DFT results

* cobalt phosphoselenide (space group Pca21, no. 29), As-for-P substitution (As_P), site fraction 1/8: LDA (remark: doubtful: it includes the strain energy of another functional's geometry) substitution energy 0.45 eV